Formula  Case  Theory  Remark  ⁷¹Ga quadrupolar coupling constant C_Q [MHz]
amorphous oxide of Ga and Zn in the atomic ratio 2:1  Ga atom (bonded to 4 O at 1.79 to 1.87 Å) (the lower in coupling of 2 such), pristine, quenched model 4  LAK on r2SCAN geometries  such values missed their lab check; a learned potential made the glass  11.5
amorphous oxide of In and Ga in the atomic ratio 1:5  Ga atom (bonded to 4 O at 1.80 to 1.90 Å), pristine, quenched model 8  LAK on r2SCAN geometries  such values missed their lab check; a learned potential made the glass  18.8
amorphous oxide of Ga and Zn in the atomic ratio 5:1  Ga atom (bonded to 4 O at 1.82 to 1.86 Å) (the 2nd highest in coupling of 3 such), pristine, quenched model 3  LAK on r2SCAN geometries  such values missed their lab check; a learned potential made the glass; the sign means little, as η is near 1  14.5
amorphous In-Ga-Zn oxide (In:Ga:Zn = 1:4:1)  Ga atom (bonded to 4 O at 1.84 to 1.88 Å), defect-free, quenched sample 4  r2SCAN with semicore states  such values missed their lab check; a learned potential made the glass  -16.8